According to GGA-PBEsol, a (001)-oriented La1 Ru1 Sn1 surface in #12 (9.9 Å film) has an electronic density of states near the Fermi level (within about 0.2 eV) of 0.470 states/eV per atom.
According to r²SCAN, Si3 Ti2 V1 in #38 has an electronic density of states near the Fermi level (within about 0.2 eV) of 0.554 states/eV per atom.
At the r²SCAN level, the (11-20) surface of RuIr3 in R-3m (4.0 Å film) shows an electronic density of states near the Fermi level (within about 0.2 eV) of 1.095 states/eV per atom.
According to r²SCAN, a (001)-oriented Ru12 W1 surface in #204 (3.6 Å film) has an electronic density of states near the Fermi level (within about 0.2 eV) of 1.204 states/eV per atom.